crystal; symmetry; system; method; remark; result
MgZrN2; R-3m; at 10 GPa; sX-LDA; -; computed band gap 1.65 eV
NaBC; P6_3/mmc; -1.5% biaxial strain parallel to (0001); GGA-PBEsol; doubtful; "mean electronic relative permittivity 8.696; long-wavelength refractive index (mean over directions) 2.949"
BaYAuTe3; Cmcm; -; HSE; -; computed smallest direct gap 1.516 eV
copper(I) tetracyanoborate; P-43m; -0.8% biaxial strain parallel to (001); GW (G0W0@r²SCAN); -; computed smallest direct gap 5.286 eV
ordered Sc0.75In0.25N; I4/mmm; -; DD-RSH-CAM; -; computed smallest direct gap 1.921 eV
BaIn3Sb; I4mm; -; PET-OMat-S (machine-learned potential); doubtful: it relaxed to a cell whose proportions differ from the given one's by over 8%; volume 33.8 Å³/atom
Be2Zn3CdSe2Te4; C2; -; vdW-DF2; -; formation energy -0.50 eV/atom
CdZn3S2Se2; Pm; -; GGA-PBEsol; -; volume 22.1 Å³/atom
BiAlF6; R-3; at 8 GPa; HSE; -; computed smallest direct gap 6.987 eV
InAsS3; Cmc2_1; -; HSE06+D3(BJ); -; volume 20.7 Å³/atom
LaAlSe2; P2_1; in the LaGaSe2 lattice; PBE0; -; lowest optical phonon at the zone centre (negative if imaginary) 69.50 cm⁻¹
Ga3PAs2; I-4m2; +1.2% biaxial strain in the (001) plane; GGA-PBEsol; without LO-TO splitting; highest zone-center phonon frequency 340 cm-1
Ca2FeO2F2; I4/mmm; -; r²SCAN+rVV10; -; volume 12.6 Å³/atom
SrIn2P2; R-3m; -; GGA-PBEsol; doubtful: the gap is so narrow that the bands may be inverted; mean electron effective mass 0.05 m_e
Hf3Sc5In; Imm2; -; rev-vdW-DF2; -; density of states within about 0.4 eV of the Fermi level 1.416 states/eV per atom
HfNbAg; P4/nmm; -; DFT-LDA; -; density of states within about 0.2 eV of the Fermi level 0.842 states/eV per atom
AlBNP; P3m1; -1% [1-100] uniaxial strain; GGA-PBEsol; -; volume 11.4 Å³/atom
NbMoSeTe3; P3m1; under biaxial strain of +3% in the (0001) plane, other dimensions fixed; r²SCAN; -; "density of states within about 0.2 eV of the Fermi level 0.274 states/eV per atom; spin polarisation near the Fermi level -63.93 %; largest spin moment on one atom 0.630 μB"
ZnHg7SSe7; P3m1; -; PET-MAD-S 1.6+D3(BJ) (machine-learned potential); -; lowest optical phonon at the zone centre (negative if imaginary) 13.45 cm⁻¹
LuZn2SbSO5; P1; -; GGA-PBEsol; -; formation energy -1.77 eV/atom
Zr3WN4; Pmm2; -; PET-OMat-S (machine-learned potential); -; lowest optical phonon at the zone centre (negative if imaginary) 125.6 cm⁻¹
SrMgPO4F; C2/c; -; HSE; -; lowest optical phonon at the zone centre (negative if imaginary) 51.05 cm⁻¹
HfTaAl4; F-43m; -; PET-MAD-S 1.6 (machine-learned potential); -; volume 16.1 Å³/atom
LiSeSbS; Pm; -; GGA-PBEsol; -; "shear modulus (Hill average) 14.79 GPa; Young's modulus (Hill average) 39.45 GPa; Poisson's ratio (Hill average) 0.334; longitudinal speed of sound in a polycrystal 3.622 km/s; transverse speed of sound in a polycrystal 1.810 km/s; elastic Debye temperature 215.6 K"
Cs4BeSb2; R-3m; -; GGA-PBEsol; -; volume 48.1 Å³/atom
Al5P2As2Sb; R3m; at p = 6 GPa; r²SCAN+SOC; -; volume 21.6 Å³/atom
BaSr2CaTe4; P2/m; -; MGGAC; -; computed band gap 2.45 eV
PbCd4Se5; I-4; -; PET-OMAD-S (machine-learned potential); -; volume 30.0 Å³/atom
ordered Sn0.5Ge0.5; P-6m2; -1.5% [0001] uniaxial strain; HSE; -; computed band gap 0.00 eV
Mg2ZnO3; P4/nmm; -; vdW-DF2; -; computed smallest direct gap 2.651 eV
In2Al3PAs4; I-4m2; at p = 2 GPa; r²SCAN; without LO-TO splitting; highest zone-center phonon frequency 422 cm-1
Sc2Zr2SiGe3As4; Fmm2; -; PET-MAD-S 1.6 (machine-learned potential); -; "shear modulus (Hill average) 32.39 GPa; Young's modulus (Hill average) 86.46 GPa; highest zone-centre vibration of the computed cell 257.1 cm⁻¹; energy of mixing from ScZrGe2As2 and ScZrSi2As2 in the P4mm structure 2.865 meV/atom; Poisson's ratio (Hill average) 0.335; longitudinal speed of sound in a polycrystal 4.674 km/s"